When SrAlF5 (space group Cmcm, no. 63) is calculated with DFT (r2SCAN), the density is 3.80 g/cm³, the energy above competing phases is 49 meV/atom and the cohesive energy is 5.40 eV/atom.
When Na2WTcO6 (space group P-1) is calculated with r2SCAN+U, the largest atomic moment is 1.49 μB, the magnetisation is 0.00 T and the lead of parallel spins over the best other order is -156.7 meV per magnetic atom.
When MnCrTe2I (space group Pnma, no. 62) (transition: Curie) is calculated with r2SCAN fit to orders, Monte Carlo, the Curie temperature by the fit to orders is 291 K.
We ran DFT (r2SCAN) on Sr2Bi2Fe4O11 (space group Amm2, no. 38) and found that its density is 6.64 g/cm³, its energy above competing phases is 12 meV/atom and its cohesive energy is 4.96 eV/atom.
When CsVCl6 (space group R-3m, no. 166) (gap: HSE06, wavelength: 577, thickness: 500) is calculated with an independent-particle absorption spectrum (r2SCAN+rVV10, shifted to HSE06's gap), the calculated height of the onset of absorption above the band gap is 0.21 eV, the spread of the onset of absorption between polarisations is 0.03 eV, the absorption coefficient at 577 nm is 7.17 per μm, the limiting solar efficiency of a film 500 nm thick is 23.0 %, the refractive index at 577 nm is 3.24 and the birefringence at 577 nm is 0.276.
When K4ZnP2 (space group R-3m, no. 166) is calculated with HSEsol, the net magnetic moment is 0.00 μB/atom.
We ran r2SCAN+rVV10 on MgP4 (space group P21/c, no. 14) and found that its density is 2.52 g/cm³ and its cohesive energy is 3.60 eV/atom. Experiment gives MgP4 (P21/c) a density of 2.56 g/cm³ (CdP4 type, powder, directly measured density).
We ran rev-vdW-DF2 on GaTe2Se4Cl3 (space group Cm, no. 8) and found that its net magnetic moment is 0.00 μB/atom.